## low-cristobalite SiO$_2$ (101) facet terminated by single silanols at 4.9/nm², N atom (in C9H17N2O3Ti; bonded to 2 C and Ti; one of 2 alike) of the adsorbed product of the step O-Ti(C5H5)(NMe2)2* + O3 → O-Ti(NMe2)2(C5H5O3)* (earlier: TiCp(NMe2)3 binds at O-H and loses NMe2 as HNMe2), coverage 0.61 per nm²
HSE06 ΔSCF on r²SCAN+rVV10 geometries results
remark: its lab check passed, but had no case like this; the product may have lower forms
N 1s binding energy (referenced to the vacuum level of the adsorbate-free surface, calibrated to one measured line): 403.80 eV

## hydroxylated m-ZrO$_2$($\bar{1}$11) slab with 4.5 bridge-bonded OH per nm² of surface, N atom (bonded to N) of intact adsorbed N2O, coverage 0.75 per nm²
r²SCAN ΔSCF on r²SCAN+rVV10 geometries results
remark: its lab check passed, but had no case like this; less sure, as electrons probably drifted into a level that the hole pulls down
N 1s binding energy (referenced to the vacuum level of the adsorbate-free surface, calibrated to one measured line): 406.85 eV

## θ-TaN(0001), with a full layer of NH in the places of the next N, surface N atom (bonded to 3 Ta, and to Si of the adsorbate; 0.1 Å above the adsorbate-free surface's top heavy atom) beside the adsorbed product of the step N-H* + SiMe3(NMe2) → N-SiMe3* + HNMe2, coverage 1.12 per nm²
RPBE ΔSCF on r²SCAN+rVV10 geometries results
remark: its lab check passed, but had no case like this; an idealized termination; the program warned about the relaxation's electronic state; the slab is probably too thin, so it may be 0.4 eV off; the product may have lower forms
binding energy of the N 1s photoemission line (zero at the Fermi level, calibrated using one measured line): 396.22 eV
ΔE$_B$(N 1s) relative to the substrate line: -1.80 eV

## TiN(100) (clean surface), surface N atom (bonded to 5 Ti, and to Si of the adsorbate; 0.2 Å above the adsorbate-free surface's top heavy atom) beside the adsorbed product of the step SiH2(NEt2)2 → SiH2(NEt2)* + NEt2*, coverage 0.86 per nm²
r²SCAN ΔSCF on r²SCAN+rVV10 geometries results
remark: its lab check passed, but had no case like this; the program warned about the relaxation's electronic state; the product may have lower forms
binding energy of the N 1s photoemission line (zero at the Fermi level, calibrated using one measured line): 397.86 eV
ΔE$_B$(N 1s) relative to the substrate line: 0.64 eV
initial-state term of ΔE$_B$(N 1s) relative to the substrate line: 0.28 eV
N 1s core-level shift from the substrate line (final-state part only): 0.36 eV